Simulation summary

Ti₂Ni₂Ga (P4/mbm, #127) was studied in r2SCAN meta-GGA, where its spectral reflectance R(λ) at 450 nm equals 58 %, its spectral reflectance R(λ) at 550 nm equals 57 %, its spectral reflectance R(λ) at 633 nm equals 59 % and its spectral reflectance R(λ) at 650 nm equals 58 %. Within r2SCAN meta-GGA, SrMg₈Ag₄ (I4/mmm, #139) is found to have a spectral reflectance R(λ) at 450 nm of 68 %, a spectral reflectance R(λ) at 550 nm of 76 %, a spectral reflectance R(λ) at 633 nm of 81 % and a spectral reflectance R(λ) at 650 nm of 82 %. Within r2SCAN meta-GGA, La2Pd3Al4Ge (P-4m2) is found to have a spectral reflectance R(λ) at 450 nm of 54 %, a spectral reflectance R(λ) at 550 nm of 56 %, a spectral reflectance R(λ) at 633 nm of 56 % and a spectral reflectance R(λ) at 650 nm of 56 %. Dy₂Ru₃Ge₅ (Ibam, #72) was studied in r2SCAN meta-GGA, where its spectral reflectance R(λ) at 450 nm equals 44 %, its spectral reflectance R(λ) at 550 nm equals 45 %, its spectral reflectance R(λ) at 633 nm equals 43 % and its spectral reflectance R(λ) at 650 nm equals 44 %. Within r2SCAN meta-GGA, Ca₂Pt₃In (R3̄m, #166) is found to have a spectral reflectance R(λ) at 450 nm of 54 %, a spectral reflectance R(λ) at 550 nm of 62 %, a spectral reflectance R(λ) at 633 nm of 68 % and a spectral reflectance R(λ) at 650 nm of 69 %. Y₄GaTe₂S (P2/m, #10) was studied in r2SCAN+rVV10, where its spectral reflectance R(λ) at 450 nm equals 29 %, its spectral reflectance R(λ) at 550 nm equals 30 %, its spectral reflectance R(λ) at 633 nm equals 34 % and its spectral reflectance R(λ) at 650 nm equals 35 %. CrFe4Ir (F-43m) was studied in r2SCAN meta-GGA, where its spectral reflectance R(λ) at 450 nm equals 59 %, its spectral reflectance R(λ) at 550 nm equals 53 %, its spectral reflectance R(λ) at 633 nm equals 58 % and its spectral reflectance R(λ) at 650 nm equals 60 %. Within r2SCAN meta-GGA, Ag3Au2In2 (C2/m) is found to have a spectral reflectance R(λ) at 450 nm of 77 %, a spectral reflectance R(λ) at 550 nm of 79 %, a spectral reflectance R(λ) at 633 nm of 80 % and a spectral reflectance R(λ) at 650 nm of 80 %. Within r2SCAN meta-GGA, SrPd₃P (P4mm, #99) is found to have a spectral reflectance R(λ) at 450 nm of 52 %, a spectral reflectance R(λ) at 550 nm of 48 %, a spectral reflectance R(λ) at 633 nm of 49 % and a spectral reflectance R(λ) at 650 nm of 49 %. La₂ZnGa₁₀ (I4/mmm, #139) was studied in r2SCAN meta-GGA, where its spectral reflectance R(λ) at 450 nm equals 63 %, its spectral reflectance R(λ) at 550 nm equals 64 %, its spectral reflectance R(λ) at 633 nm equals 64 % and its spectral reflectance R(λ) at 650 nm equals 65 %. Ba₂RhCu₂ (R3̄m, #166) was studied in r2SCAN+rVV10, where its spectral reflectance R(λ) at 450 nm equals 47 %, its spectral reflectance R(λ) at 550 nm equals 41 %, its spectral reflectance R(λ) at 633 nm equals 42 % and its spectral reflectance R(λ) at 650 nm equals 44 %. Within r2SCAN+rVV10, Ta₂IrTe₆ (C2/m, #12) is found to have a spectral reflectance R(λ) at 450 nm of 37 %, a spectral reflectance R(λ) at 550 nm of 33 %, a spectral reflectance R(λ) at 633 nm of 32 % and a spectral reflectance R(λ) at 650 nm of 32 %. La2Au2Sn (P4/mbm) was studied in r2SCAN meta-GGA, where its spectral reflectance R(λ) at 450 nm equals 49 %, its spectral reflectance R(λ) at 550 nm equals 55 %, its spectral reflectance R(λ) at 633 nm equals 60 % and its spectral reflectance R(λ) at 650 nm equals 61 %. Y₃Pt₄Si₄ (Immm, #71) was studied in r2SCAN meta-GGA, where its spectral reflectance R(λ) at 450 nm equals 28 %, its spectral reflectance R(λ) at 550 nm equals 43 %, its spectral reflectance R(λ) at 633 nm equals 45 % and its spectral reflectance R(λ) at 650 nm equals 46 %. Pd₄Ga₃ (R3̄, #148) was studied in r2SCAN meta-GGA, where its spectral reflectance R(λ) at 450 nm equals 48 %, its spectral reflectance R(λ) at 550 nm equals 54 %, its spectral reflectance R(λ) at 633 nm equals 61 % and its spectral reflectance R(λ) at 650 nm equals 62 %. Sr₃In₈Sn₃ (Immm, #71) was studied in r2SCAN meta-GGA, where its spectral reflectance R(λ) at 450 nm equals 69 %, its spectral reflectance R(λ) at 550 nm equals 67 %, its spectral reflectance R(λ) at 633 nm equals 65 % and its spectral reflectance R(λ) at 650 nm equals 65 %. Within r2SCAN meta-GGA, YPtAl3 (I4mm) is found to have a spectral reflectance R(λ) at 450 nm of 53 %, a spectral reflectance R(λ) at 550 nm of 56 %, a spectral reflectance R(λ) at 633 nm of 57 % and a spectral reflectance R(λ) at 650 nm of 57 %. LaTc₂Si₂B (P4/mmm, #123) was studied in r2SCAN meta-GGA, where its spectral reflectance R(λ) at 450 nm equals 37 %, its spectral reflectance R(λ) at 550 nm equals 46 %, its spectral reflectance R(λ) at 633 nm equals 52 % and its spectral reflectance R(λ) at 650 nm equals 53 %. Zr₂ZnSb₃ (P4̄m2, #115) was studied in r2SCAN meta-GGA, where its spectral reflectance R(λ) at 450 nm equals 46 %, its spectral reflectance R(λ) at 550 nm equals 40 %, its spectral reflectance R(λ) at 633 nm equals 43 % and its spectral reflectance R(λ) at 650 nm equals 44 %. SrMg₉Pd₃ (C2/m, #12) was studied in r2SCAN meta-GGA, where its spectral reflectance R(λ) at 450 nm equals 62 %, its spectral reflectance R(λ) at 550 nm equals 76 %, its spectral reflectance R(λ) at 633 nm equals 81 % and its spectral reflectance R(λ) at 650 nm equals 81 %. Within r2SCAN meta-GGA, LaYAu (P4/nmm, #129) is found to have a spectral reflectance R(λ) at 450 nm of 50 %, a spectral reflectance R(λ) at 550 nm of 58 %, a spectral reflectance R(λ) at 633 nm of 59 % and a spectral reflectance R(λ) at 650 nm of 58 %. Within r2SCAN meta-GGA, CoNiSn₆ (C2/m, #12) is found to have a spectral reflectance R(λ) at 450 nm of 60 %, a spectral reflectance R(λ) at 550 nm of 62 %, a spectral reflectance R(λ) at 633 nm of 65 % and a spectral reflectance R(λ) at 650 nm of 65 %. ThPa2O6 (P-3m1) was studied in r2SCAN meta-GGA, where its spectral reflectance R(λ) at 450 nm equals 9 %, its spectral reflectance R(λ) at 550 nm equals 5 %, its spectral reflectance R(λ) at 633 nm equals 10 % and its spectral reflectance R(λ) at 650 nm equals 11 %. Within r2SCAN meta-GGA, SrPt₄In (F4̄3m, #216) is found to have a spectral reflectance R(λ) at 450 nm of 63 %, a spectral reflectance R(λ) at 550 nm of 60 %, a spectral reflectance R(λ) at 633 nm of 57 % and a spectral reflectance R(λ) at 650 nm of 56 %.